{"compound": "Ba4Ag2O", "space_group": "P21/m", "method": "DFT-PBEsol", "ΔE_f [eV/atom]": -0.85}